DFT results

With Band-to-band tunnelling model with HSE06 gap and PBE momentum matrix elements, we obtain for a zb-BN layer (thickness d = 21 µm, doping N = 2 × 10¹⁵ cm⁻³) (remark: an upper limit) a log10 of the tunneling current density at breakdown of -20 A/cm². With DFT-r2SCAN, we obtain for Sm2Bi4O9 (samarium bismuth oxide) (#72) a formation energy from the elements of -2.11 eV atom⁻¹. Calculations on the (100) facet of Ti4Ni4Si7 (titanium nickel silicide) (#139) with DFT-r2SCAN (remark: on (100), with the saddle 0.25 eV below the gas) yield a H2 dissociation barrier starting from the gas-phase molecule at the r2SCAN level of 0.00 eV. With r²SCAN+U, we obtain for MoNa3O4Br (#129) a formation energy from the elements of -2.06 eV atom⁻¹. Calculations on intermetallic Eu2Pd2In (#15) with DFT-r2SCAN yield a maximum on-site magnetic moment of 6.82 μ_B, a magnetization of 1.37 T, an absolute spin polarisation at the Fermi level of 53 % and a ferromagnetic stabilization energy relative to the lowest competing magnetic order of 9 meV per magnetic atom. Calculations on IrB3S3 (#8) (compare: mixture) with LDA against the same mixture yield an E(compound) − E(competing-phase mixture) in DFT-LDA of 33 meV per atom. Calculations on BaCoN (barium cobalt nitride) (#123) with r²SCAN+rVV10 yield a mass per unit volume of 5.96 g/cm³, a cohesive energy of 4.57 eV atom⁻¹ and a total density of states (TDOS) at EF of 0.24 per eV per atom. With DFT-r2SCAN, we obtain for TlEr3(C2O4)2(HPO3)4·8H2O (#1) a formation energy from the elements of -1.65 eV atom⁻¹.